First-principles data

Q: What does r²SCAN+rVV10 give for an unsupported 2-cation-layer HfO₂ (001) slab cleaved from the centrosymmetric orthorhombic Pbcn phase (indexed on a 4.9 × 5.7 × 5.2 Å cell, bare) (remark: not checked against measurements; the film left that phase as it relaxed, and what it became depends on the search)?
A: The excess normal force per unit width per face along the 4.90 Å cell edge (positive in tension) is 0.34 N/m, the excess stress per surface transverse to the 4.90 Å cell edge (positive values tensile) is 3.40 N/m and the magnitude of the shear component of the excess stress per face along the 4.90 Å axis is 4.89 N/m.